Computed values

the aqueous cleavage of the Ga-O bond of Ga(OH)2(H2O)-OIn(OH)2(H2O) (a cluster model of an oxide of In, Ga, Zn or Sn, such as IGZO or ITO) by HF2⁻, 3 further explicit waters, etchant at 1 mol/L, a path on which the metal first binds the new group; LC-ωPBE-D3(BJ)/SMD//B3LYP-D4 (remark: this method missed its lab check; includes the metal's uptake of water; the metal may hold too few waters; forms with a further bridge, which can be much lower, were left out); relative Gibbs energy of intermediate 1 (bond intact, new group other than H2O on the metal center, 25 °C, separated reactants = 0) -45.4 kJ/mol; ΔG‡(TS2) with respect to the separated reactants for Ga–F bond formation at 25 °C -32.7 kJ/mol; G_rel of intermediate 2 after coordination of a new non-water ligand to the metal and before bond cleavage (25 °C, reference: separated reactants) -55.9 kJ/mol; ΔG(separated reactants → product complex) at 25 °C -39.6 kJ/mol
interstitial O in amorphous In-Ga oxide (In:Ga = 3:1), charge -2, as an oxide ion, with O bonded to In at 2.06 Å, In at 2.06 Å, In at 2.25 Å, In at 2.34 Å; r2SCAN meta-GGA (remark: a learned potential made the glass); harmonic frequency of the defect's highest localized mode with the host clamped 638 cm-1; Bader effective charge of that O -1.30 e
TiN(111) with a full next-N-site layer of O, one in three of them bearing H, band of the O-H stretch of hydrogen-bonded OH bonded to three Ti (the lower in wavenumber of 2 such; one mode per cell) at the reacting site after the step O-H* + MoO2Cl2 → O-MoO2Cl* + HCl, computational cell 0.9 nm² in area; rev-vdW-DF2 (remark: not checked against measurements; an idealized termination; the product may have lower forms); infrared intensity I⊥ (per cell, field perpendicular to the surface plane) 8.9 km/mol
the reactant complex of the gas-phase oxidative addition Rh(acac) + HF → RhH(acac)F, triplet; acac: acetylacetonate; PBE0-D3(BJ)//ωB97X-D3(BJ) (remark: not checked against measurements; a ground state's spin is unsure); H(298 K) − ΣH(free reactants, 298 K) -45.1 kJ/mol
Al3YN4 in #8, platinum-on-yttrium substitution, atomically ordered alloy; HSE06 hybrid DFT; r_min(Pt–N), charge state q = -1 1.96 Å; Pt dopant offset from the lattice site at q = -1 0.61 Å; r_min(Pt–N), charge state q = -2 2.03 Å; Pt dopant offset from the lattice site at q = -2 0.62 Å; r_min(Pt–N), charge state q = -3 2.05 Å; Pt dopant offset from the lattice site at q = -3 0.72 Å
OH/4H-SiC(0001) (1 ML, Si on-top sites), band of the Si-O stretch of OH bonded to Mo and Si (2 modes per cell) at the reacting site after the step O-H* + MoO2Cl2 → O-MoO2Cl* + HCl, computational cell 1.0 nm² in area; DFT (PBEsol) (remark: an idealized termination; the product may have lower forms); intensity-weighted ⟨ν̃_harm⟩ 774 cm-1
monoclinic ZrO2 in P21/c, F on O's site next to Ti on Zr's site, charge 0, spin 1/2, on the O site with 3 Zr at a mean 2.09 Å, about C1 symmetry, nucleus: Ti with 6 O at 2.03 to 2.27 Å and 1 F at 2.14 Å, part of the defect and with the most spin; DD-PBE0 on HSE06 geometries (remark: transition-metal guests' couplings missed their lab check; the orbital term is left out, and may be large); A_dip(⁴⁷Ti) (A∥ = A_iso + 2A_dip) 17.4 MHz
IGZO in #10, tin-on-gallium substitution paired with the fluorine interstitial, cation-ordered structure, total magnetic moment 1 μB for q = +1 and 0 μB for q = 0; HSE06 hybrid DFT (remark: such values missed their lab check); energy released on relaxing charge state 0 from the equilibrium geometry of charge state +1 to its own 1.87 eV
(V_O + 2H) defect near the interface of Al2SiO5 with the GaN(0001) substrate, 0.8 Å from the Ga-face GaN (0001) interface (interface 1) into the amorphous Al2SiO5; r2SCAN meta-GGA (remark: one site in one model; one charge is only metastable; the passivant doesn't stay bonded at the defect; its depth differs with its charge; the same calculation in HSE06 missed its lab check); +3/+2 trap level above the GaN valence band edge -0.24 eV
protonolysis reaction HfI4 + CH3CH(CH3)OH → Hf(CH3CH(CH3)O)I3 + HI in the gas phase; transition-state theory with Eckart tunneling on r²SCAN-D4//ωB97X-D3(BJ) (remark: the same calculation in ωB97M-V missed its lab check on rates); log₁₀ of the rate coefficient in cm³ molecule⁻¹ s⁻¹ at 100 °C in the high-pressure limit -13.5; log₁₀ of the rate coefficient in cm³ molecule⁻¹ s⁻¹ at 200 °C in the high-pressure limit -13.8; log₁₀ of the rate coefficient in cm³ molecule⁻¹ s⁻¹ at 300 °C in the high-pressure limit -13.9; log₁₀ of the rate coefficient in cm³ molecule⁻¹ s⁻¹ at 400 °C in the high-pressure limit -14.0
W(110), with half a layer of O in threefold hollows (2×1), surface W atom (bonded to O and 10 W, and to N of the adsorbate; 1.0 Å below the adsorbate-free surface's top heavy atom; one of 2 alike) beside the adsorbed product of the step Ti(NMe2)4 → Ti(NMe2)3* + NMe2*, coverage 0.88 per nm²; PBEsol ΔSCF on r²SCAN+rVV10 geometries (remark: its lab check passed, but had no case like this; the product may have lower forms); EB(W 4f7/2) (EF = 0, calibrated to one experimental line) 31.53 eV; W 4f7/2 binding energy shift relative to the substrate peak 0.14 eV
amorphous Ga-Zn oxide (Ga:Zn = 1:5), O atom (bonded to 1 Ga and 3 Zn; 3.68 Å from the defect) at an O vacancy holding one H (charge +1; as H on metal; the missing O was bonded to 1 Ga and 3 Zn; nearest metals Ga at 1.7 Å, Zn at 2.0 Å, Zn at 2.3 Å, Zn at 2.4 Å and Zn at 3.4 Å); HSE06 on r²SCAN geometries (remark: such values missed their lab check; a learned potential made the glass); C_Q(¹⁷O) 2.11 MHz